Computed values

Formula	System	Theory	Remark	Bond length C-H [Å]	Bond length C-C [Å]	Height above the adsorbate-free surface's top heavy atom [Å]
hydroxylated α-cristobalite SiO2(101) (single silanols, 4.9 OH/nm²)	C atom (in C9H24N3Zr; bonded to 3 H and C; one of 3 alike) of the adsorbed product of the step O-H* + Zr(NEtMe)4 → O-Zr(NEtMe)3* + HNEtMe, surface coverage 0.61 nm⁻²	r²SCAN+rVV10	the product may have lower forms	1.09	1.52	3.3